{"compound": "Ta4BaC6", "space_group": "P4/mmm", "system": "uniaxial ε_[110] = +2%, ε⊥ = 0", "method": "LDA", "mean density of states in a window of roughly ±0.4 eV centred on EF [states/eV per atom]": 0.536}
{"compound": "Ti3GeO", "space_group": "Pm-3m", "method": "TM", "remark": "doubtful", "heat of formation [eV/atom]": -1.3}